Computed values

At the r²SCAN+rVV10 level, O3 adsorbed on 4H-SiC(000-1), with one H on each top C atom (coverage 1.02 per nm², intact) (remark: the gap nearly closes, so it's sensitive to the cell and method) shows a shortest adsorbate-surface O(ads)···H(surf) contact (non-bonded) of 2.36 Å and a largest-magnitude change in O-O bond length on adsorption (signed) of 0.036 Å.